compound	case	theory	result
gaseous Ti(C4H9Se)2(C5H5)2 (C4H9Se has SMILES CC(C)(C)[Se-])	from the crystal with space group C2/c, 2 formula units per primitive cell, an ordered model of a disordered crystal	r2SCAN on an unrelaxed geometry taken from a crystal	energy of the S = 1 state relative to the S = 0 state 146 kJ/mol
gaseous Mo(C5H4tBu)2(S2)	from the crystal with space group P21/c, 4 formula units per primitive cell	r2SCAN on an unrelaxed geometry taken from a crystal	energy of the S = 1 state relative to the S = 0 state 177 kJ/mol
gaseous Mo(C5H4tBu)2Br2	from the crystal with space group P21212, 2 formula units per primitive cell	r2SCAN on an unrelaxed geometry taken from a crystal	energy of the S = 1 state relative to the S = 0 state 112 kJ/mol
gaseous Ti2(C10H15N)2(NMe2)4 (C10H15N has SMILES [N-2]C12CC3CC(CC(C3)C1)C2)	from the crystal with space group P21/c, 2 formula units per primitive cell	r2SCAN on an unrelaxed geometry taken from a crystal	energy of the S = 1 state relative to the S = 0 state 220 kJ/mol; energy of the S = 2 state relative to the S = 0 state 541 kJ/mol; energy of the S = 3 state relative to the S = 0 state 897 kJ/mol
gaseous Ti(C17H29)(C7H7) (C17H29 has SMILES CC(C)c1c[c-](C(C)C)c(C(C)C)c1C(C)C, C7H7 has SMILES C1=CC=C[CH-]C=C1)	from the crystal with space group P21/c, 4 formula units per primitive cell, hypothetical packing copied from the Zr analogue	r2SCAN on geometries relaxed in each spin	energy of the S = 1 state relative to the S = 0 state 94 kJ/mol
gaseous W(iPr-guan)(C3H7N)Cl3 (C3H7N has SMILES CC(C)[N-2])	from the crystal with space group P-1, 2 formula units per primitive cell, an ordered model of a disordered crystal	r2SCAN on an unrelaxed geometry taken from a crystal	energy of the S = 1 state relative to the S = 0 state 216 kJ/mol
gaseous Hf(C6H10NO)2(NEt2)2 (C6H10NO has SMILES CN=C(C)C=C(C)[O-])	from the crystal with space group C2/c, 2 formula units per primitive cell, hypothetical packing copied from the Zr analogue	r2SCAN on an unrelaxed geometry taken from a crystal	energy of the S = 1 state relative to the S = 0 state 272 kJ/mol
gaseous Mo(C5H4tBu)2Cl2	from the crystal with space group P21	r2SCAN on an unrelaxed geometry taken from a crystal	energy of the S = 1 state relative to the S = 0 state 120 kJ/mol
gaseous Ni(C6H14PSe2)2 (C6H14PSe2 has SMILES CC(C)P(=[Se])([Se-])C(C)C)	from the crystal with space group P21/c, 2 formula units per primitive cell	r2SCAN on an unrelaxed geometry taken from a crystal	energy of the S = 1 state relative to the S = 0 state 50 kJ/mol
gaseous Rh2(C8H10F3N2)4 (C8H10F3N2 has SMILES CC(C)(C)c1cc(C(F)(F)F)[n-]n1)	from the crystal with space group I41/a, 2 formula units per primitive cell, an ordered model of a disordered crystal	r2SCAN on an unrelaxed geometry taken from a crystal	energy of the S = 1 state relative to the S = 0 state 131 kJ/mol; energy of the S = 2 state relative to the S = 0 state 336 kJ/mol; energy of the S = 3 state relative to the S = 0 state 585 kJ/mol
gaseous Mo(C5H4tBu)2(Se2)	from the crystal with space group P21/c, 4 formula units per primitive cell	r2SCAN on an unrelaxed geometry taken from a crystal	energy of the S = 1 state relative to the S = 0 state 154 kJ/mol
gaseous Zr(C8H9)(C7H7) (C8H9 has SMILES C=CCc1ccc[cH-]1, C7H7 has SMILES C1=CC=C[CH-]C=C1)	from the crystal with space group P21/c, 4 formula units per primitive cell, an ordered model of a disordered crystal	r2SCAN on an unrelaxed geometry taken from a crystal	energy of the S = 1 state relative to the S = 0 state 80 kJ/mol
gaseous Ir(hfac)3	from the crystal with space group P21/c, 4 formula units per primitive cell, hypothetical packing copied from the Cr analogue	r2SCAN on an unrelaxed geometry taken from a crystal	energy of the S = 1 state relative to the S = 0 state 203 kJ/mol
gaseous Pt(C10H5F7NO)2 (C10H5F7NO has SMILES [O-]C(=Cc1ccccn1)C(F)(F)C(F)(F)C(F)(F)F)	from the crystal with space group P21/c, 2 formula units per primitive cell, hypothetical packing copied from the Pd analogue	r2SCAN on an unrelaxed geometry taken from a crystal	energy of the S = 1 state relative to the S = 0 state 214 kJ/mol